{"compound": "hexagonal boron nitride", "system": "defect pair of a boron monovacancy and a nitrogen-on-boron antisite (V_B–N_B), at the measured lattice, charge 0, spin 1/2, about Cs symmetry, nucleus: N with 2 B at 1.39 Å, with the most spin", "method": "r²SCAN on HSE06 geometries", "remark": "in a test radical the isotropic part was over 25% off the all-electron value", "isotropic ¹⁴N hyperfine coupling a [MHz]": 110, "axial ¹⁴N hyperfine coupling b (A∥ = a + 2b) [MHz]": 24.6}
{"compound": "wurtzite aluminum nitride", "system": "defect pair of yttrium on the aluminum site and oxygen on the nitrogen site (Y_Al–O_N), charge 0, spin 1/2, about C1 symmetry, nucleus: N with 4 Al at 1.86 to 1.91 Å, 1.91 Å from the atom with the most spin", "method": "HSE", "remark": "this charge is never the stable one", "isotropic ¹⁴N hyperfine coupling a [MHz]": 42.8, "axial ¹⁴N hyperfine coupling b (A∥ = a + 2b) [MHz]": 2.56, "quadrupole coupling eQVzz/h of ¹⁴N [MHz]": -0.25, "field-gradient asymmetry η": 0.19, "net spin on the atom (in its Voronoi cell) [electrons]": 0.076, "net s spin on the atom (in its PAW sphere) [electrons]": 0.014}